First-principles data

We ran ωB97M-V//ωB97X-D3(BJ) on gaseous SnMe3(dmae) (name: (2-dimethylaminoethoxo)trimethyltin) and found that its energy change of the cation on relaxation from the neutral geometry is -1.19 eV.
When gaseous Ru(dmbd)(CO) (name: carbonyl(2,3-dimethylbutadiene)ruthenium) is calculated with ωB97M-V//ωB97X-D3(BJ), the energy change of the cation on relaxation from the neutral geometry is -0.70 eV and the energy of the optimised anion relative to the vertically formed anion is -0.25 eV.
When gaseous TiF (name: titanium monofluoride) is calculated with ωB97M-V//ωB97X-D3(BJ), the energy change of the cation on relaxation from the neutral geometry is -0.05 eV and the energy of the optimised anion relative to the vertically formed anion is -0.02 eV.
When gaseous MoF3Cl (name: chlorotrifluoromolybdenum) is calculated with ωB97M-V//ωB97X-D3(BJ), the energy change of the cation on relaxation from the neutral geometry is -0.45 eV and the energy of the optimised anion relative to the vertically formed anion is -1.36 eV.